Calculations on ZnBaSi (P6$_3$/mmc) with PET-OMat-S (machine-learned potential) yield an enthalpy of formation of -0.37 eV/atom.
Calculations on SnGe$_4$C (I$\bar{4}$m2) (at 3 GPa) with LDA yield a density of states within about 0.2 eV of the Fermi energy of 0.150 states/eV per atom.
Calculations on Zn$_4$SSe$_2$Te (R3m) with r²SCAN yield a calculated lowest direct bandgap of 0.869 eV.
Calculations on Ti$_3$ZrN$_4$O$_2$ (Amm2) with LDA (remark: doubtful) yield a conduction-band effective mass of 0.26 m_e.
With r²SCAN, we obtain for Ag$_2$Cs$_2$SiC$_3$ (Pmm2) a mean shortest distance from Si to any other atom of 1.651 Å.
Calculations on Nb$_2$BC (Amm2) with HSE06 (remark: without LO-TO splitting) yield a maximum zone-center phonon frequency (no LO-TO splitting) of 623 cm⁻¹.
With PET-OMAD-S (machine-learned potential), we obtain for Ca$_2$SrTe$_3$ (P$\bar{3}$m1) (remark: without LO-TO splitting) a maximum zone-center phonon frequency (no LO-TO splitting) of 217 cm⁻¹.
With PBEsol+U, we obtain for SrCoO6I (P312) a reciprocal of the direction-averaged inverse hole effective mass of 2.712 m_e.
Calculations on MgYAu4 (F-43m) with BEEF-vdW yield a lowest optical phonon frequency at Γ (imaginary shown as negative) of -35.28 cm⁻¹.
Calculations on Zn$_2$Cd$_6$Se$_5$Te$_3$ (P3m1) with PBEsol yield a G$_{Hill}$ of 15.58 GPa, a VRH-averaged elastic modulus E of 42.23 GPa, an elastic stiffness constant C$_{11}$ of 68.95 GPa, an elastic stiffness constant C$_{12}$ of 39.49 GPa, an elastic stiffness constant C$_{13}$ of 34.22 GPa and an elastic stiffness constant C$_{33}$ of 86.16 GPa.
With PBEsol, we obtain for AlGa$_3$PAs$_3$ (R3m) (+1.2% biaxial strain in the (11-20) plane) (remark: without LO-TO splitting) a maximum zone-center phonon frequency (no LO-TO splitting) of 367 cm⁻¹.
With HSE06, we obtain for Cs2SnP2 (Ibam) a calculated band gap E$_g$ of 2.07 eV.